Calculations on tetragonal LaVSe₄ (space group No. 88) with r²SCAN yield a Debye temperature from elastic constants of 184.2 K.
With PBEsol+SOC, we obtain for monoclinic MnSn₂O₂Cl₂ (space group No. 12) (parallel spin alignment) a net spin moment of 0.7 μB/atom.
Calculations on monoclinic NaHSe (space group No. 12) with N12 yield an average electron effective mass of 0.35 mₑ.
With r²SCAN, we obtain for rhombohedral BaLi₄Bi₂ (space group No. 166) a volume per atom of 26 Å³/atom.
With PBEsol, we obtain for Nb2TaAl (space group P4/mmm) a DOS within ~0.2 eV of E_F of 0.645 states/eV per atom, an average v_F of 3.492 10⁵ m/s, a Hill-averaged shear modulus G_H of 72.63 GPa, a Young's modulus E in the Hill approximation of 191.5 GPa, an elastic constant C11 of 255.6 GPa and an elastic constant C12 of 150.6 GPa.
Calculations on monoclinic C (space group No. 12) (uniaxial [100] strain of -1%) with MACE-MPA-0 (machine-learned potential) yield a total energy per atom referenced to zero strain of 2.238 meV/atom and a σ_uniaxial (tensile > 0) of -11.79 GPa.
With r²SCAN, we obtain for CsSbF4 (space group C2) a b-axis lattice constant of 4.954 Å, a c of 6.852 Å, a ρ of 4.222 g/cc, an average nearest-neighbor distance of 2.162 Å and a β angle of the conventional unit cell of 106.2 deg.
Calculations on monoclinic In₃AlN₂As₂ (space group No. 8) with r²SCAN yield a volume per atom of 20 Å³/atom.
With HSE06, we obtain for tetragonal ZnSc₂CSn (space group No. 123) a calculated bandgap energy of 0.0 eV.
Calculations on orthorhombic TiNi₂Si₆ (space group No. 71) with PBEsol yield a volume per atom of 14 Å³/atom.
With r²SCAN, we obtain for orthorhombic SrAuSn₂ (space group No. 63) a distance from gold to the furthest atom in its first coordination sphere of 2.839 Å.
With HSE06, we obtain for orthorhombic CuCoSnSe₄ (space group No. 74) a calculated bandgap energy of 0.6 eV.
Calculations on tetragonal Ca₂Pt₂Pd₂P₃ (space group No. 119) with r²SCAN yield an a-axis lattice constant of 4.112 Å, a c of 19.01 Å, a ρ of 8.018 g/cc and an average nearest-neighbor distance of 2.517 Å.
With rVV10, we obtain for triclinic C₄H₄O₂ (space group No. 2) (at a pressure of 2 GPa) (remark: without LO-TO splitting) a top zone-centre optical mode of 3045 cm-1.
With r²SCAN, we obtain for Cu6Fe2ZrS8 (space group P-4m2) (remark: not the ground state) a calculated bandgap energy of 0.0 eV.
Calculations on trigonal Zr₂Sn₂S₅Se₃ (space group No. 156) (at a pressure of 8 GPa) with HSE06+D3 yield a volume per atom of 20 Å³/atom.